Computed values

PBEsol gives Bi1 Hf2 Na1 O6 (R3) a lowest optical phonon at the zone centre (negative if imaginary) of 105.0 cm⁻¹, a mean electronic relative permittivity of 5.087, a long-wavelength refractive index (mean over directions) of 2.255 and a birefringence (extraordinary less ordinary index) of -0.086.
r²SCAN predicts that Ag2 Cl4 Cs1 Tl1 (P2/m) has a lowest optical phonon at the zone centre (negative if imaginary) of 18.78 cm⁻¹, a mean electronic relative permittivity of 3.802 and a long-wavelength refractive index (mean over directions) of 1.950.
PBEsol predicts that Br4 Ca1 Cl2 Li2 Mg1 (P1) (+2% uniaxial deformation along [010]) has a lowest optical phonon at the zone centre (negative if imaginary) of 54.64 cm⁻¹, a mean electronic relative permittivity of 3.324 and a long-wavelength refractive index (mean over directions) of 1.823.
HSE06 predicts that Ge2 W1 (I4/mmm) ((001) plane strained biaxially by +1%) has a lowest optical phonon at the zone centre (negative if imaginary) of 157.9 cm⁻¹.
r²SCAN gives Br2 Co1 F2 K2 (C2/m) (under biaxial strain of +2% in the (001) plane, other dimensions fixed) a lowest optical phonon at the zone centre (negative if imaginary) of 62.22 cm⁻¹.
PBEsol gives Ta2Hf2MoP5 (P-6m2) a lowest optical phonon at the zone centre (negative if imaginary) of 76.29 cm⁻¹, a resistivity from phonons at 300 K (in the basal plane) of 59.38 μΩ cm, a resistivity from phonons at 300 K (along c) of 354.0 μΩ cm, an electron-phonon coupling constant λ of 0.567 and an electrons' mean free path at 300 K of 2.667 nm.
rVV10 predicts that Ga1 In3 Se4 (R3m) (-1.6% uniaxial deformation along [11-20]) has a lowest optical phonon at the zone centre (negative if imaginary) of 17.45 cm⁻¹.
r²SCAN gives Ag1 Sr1 Te3 Y1 (Cmcm) a lowest optical phonon at the zone centre (negative if imaginary) of 34.20 cm⁻¹, a mean electronic relative permittivity of 7.886 and a long-wavelength refractive index (mean over directions) of 2.808.
MACE-MPA-0 (machine-learned potential) predicts that Al3 Si2 Sr3 Zn1 (P-62m) has a lowest optical phonon at the zone centre (negative if imaginary) of 62.90 cm⁻¹.
PBEsol gives C1 Mo1 Ti2 (C2/m) (in the unit cell of Ti2NbC) a lowest optical phonon at the zone centre (negative if imaginary) of 89.56 cm⁻¹.
PBEsol gives Cs2 O4 Te1 (I4/mmm) (in the unit cell of Rb2TeO4) a lowest optical phonon at the zone centre (negative if imaginary) of 92.05 cm⁻¹, a mean electronic relative permittivity of 4.435, a long-wavelength refractive index (mean over directions) of 2.106 and a birefringence (extraordinary less ordinary index) of -0.095.
PBEsol predicts that YTiGe (P4/nmm) (on the lattice of YZrGe) has a lowest optical phonon at the zone centre (negative if imaginary) of 101.6 cm⁻¹.
HSE06 gives Cu3Au-type Ni3In (+1.2% uniaxial deformation along [001]) a lowest optical phonon at the zone centre (negative if imaginary) of 143.8 cm⁻¹.
PBEsol gives Hg1 Se4 Zn3 (R3m) a lowest optical phonon at the zone centre (negative if imaginary) of 23.83 cm⁻¹.
PBEsol predicts that WO3 (Pbcn) (-0.5% uniaxial strain along [100]) (remark: doubtful: the cells may differ in a second way, such as a distortion that only some of them made, so their differences needn't come from the stated change) has a lowest optical phonon at the zone centre (negative if imaginary) of 24.35 cm⁻¹.
PET-OMat-S (machine-learned potential) gives Al1 Co4 Nb1 (F-43m) a lowest optical phonon at the zone centre (negative if imaginary) of -34.32 cm⁻¹.
PET-OMat-S (machine-learned potential) gives Al1 In1 N6 Sc4 (C2/m) a lowest optical phonon at the zone centre (negative if imaginary) of 140.6 cm⁻¹, a mean lattice thermal conductivity at 300 K of 6.405 W/(m K) and a mean lattice thermal conductivity at 300 K with a single isotope of each element of 6.407 W/(m K).
MACE-MPA-0 (machine-learned potential) gives Au1 Cd1 Cu1 Ge1 S3 Te1 (P1) (at 1 GPa) a lowest optical phonon at the zone centre (negative if imaginary) of 23.83 cm⁻¹.
r²SCAN gives Al1 In1 N3 Sc1 (P3m1) (-0.75% uniaxial deformation along [1-100]) a lowest optical phonon at the zone centre (negative if imaginary) of 135.1 cm⁻¹, a mean lattice thermal conductivity at 300 K of 9.321 W/(m K), a lattice thermal conductivity across the c axis at 300 K of 9.790 W/(m K), a lattice thermal conductivity along the c axis at 300 K of 8.383 W/(m K) and a mean lattice thermal conductivity at 300 K with a single isotope of each element of 9.326 W/(m K).
HSE06 gives Mg1 N2 Sn1 (I41/amd) a lowest optical phonon at the zone centre (negative if imaginary) of 162.8 cm⁻¹.
Experimentally, HfSiO4 (phase not stated) has an electronic permittivity of 3.8. r²SCAN gives reidite-type HfSiO4 a lowest optical phonon at the zone centre (negative if imaginary) of 151.1 cm⁻¹, a mean electronic relative permittivity of 4.024, a long-wavelength refractive index (mean over directions) of 2.006 and a birefringence (extraordinary less ordinary index) of -0.013.
PET-OMat-S (machine-learned potential) gives Al3 As3 In2 P2 (R3m) a lowest optical phonon at the zone centre (negative if imaginary) of 41.41 cm⁻¹.
SevenNet-l3i5 (machine-learned potential) predicts that Al2 S1 Se1 Te1 (Cc) has a lowest optical phonon at the zone centre (negative if imaginary) of 46.87 cm⁻¹.
PET-MAD-S 1.6 (machine-learned potential) predicts that Cl6 Pb2 Rb1 Tl1 (R3) (in the unit cell of KTlPb2Cl6) has a lowest optical phonon at the zone centre (negative if imaginary) of 38.27 cm⁻¹.
r2SCAN+D3(BJ) predicts that InGa7Se6S2 (P3m1) (at 2 GPa) has a lowest optical phonon at the zone centre (negative if imaginary) of 17.40 cm⁻¹.
PET-MAD-S 1.6+D3(BJ) (machine-learned potential) predicts that F6 Pb1 Pd1 (R-3) ((0001) plane strained biaxially by +2%) has a lowest optical phonon at the zone centre (negative if imaginary) of 84.29 cm⁻¹.
EAM (force field) gives Heusler TaCo2Al (under biaxial strain of -2.25% in the (001) plane, other dimensions fixed) a lowest optical phonon at the zone centre (negative if imaginary) of 201.1 cm⁻¹.
PBEsol gives Ga1 In2 (C2/m) a lowest optical phonon at the zone centre (negative if imaginary) of 19.59 cm⁻¹.
PBEsol gives β-TaNO ((001) plane strained biaxially by +2%) a lowest optical phonon at the zone centre (negative if imaginary) of 119.3 cm⁻¹, a mean electronic relative permittivity of 8.871 and a long-wavelength refractive index (mean over directions) of 2.978.
PET-MAD-S 1.6 (machine-learned potential) gives ScAuS2 (R3m) a lowest optical phonon at the zone centre (negative if imaginary) of -74.58 cm⁻¹.
PET-OMAD-S+D3(BJ) (machine-learned potential) predicts that Ti2HgCl4 (C2/m) (at 2 GPa) has a lowest optical phonon at the zone centre (negative if imaginary) of 21.85 cm⁻¹.
r²SCAN predicts that Sn2Ge3S2Se3 (R3m) has a lowest optical phonon at the zone centre (negative if imaginary) of 33.23 cm⁻¹.